Computed values

Task: estimate the rev-vdW-DF2 result for CH₂NH₂ adspecies on the Al termination of NiAl(100).
Answer: closest C(ads)–Al(surf) contact 2.04 Å, closest N(ads)–Al(surf) contact 2.02 Å, intra-adsorbate C–H bond length 1.10 Å, intra-adsorbate C–N bond length 1.53 Å and intra-adsorbate N–H bond length 1.03 Å